Calculated properties

r²SCAN gives Co2CuTa (No. 225) a density of states within about 0.2 eV of the Fermi energy of 0.319 states/eV per atom and a mean magnitude of the group velocity on the Fermi surface of 3.511 10⁵ m/s.